First-principles data

When ordered AlP0.625As0.375 (space group Pm) (on the lattice of Ga8P5As3) is calculated with GGA-PBE, the computed energy gap is 1.7 eV. We ran r²SCAN on AuCu2 (space group I4/mmm) and found that its computed energy gap is 0.0 eV.